At the HSE level, Cu2CdGeSeSTe2 (Cm) shows an energy of mixing from Cu2CdGeSe2Te2 and Cu2CdGeS2Te2 in the Fmm2 structure of -1.464 meV/atom.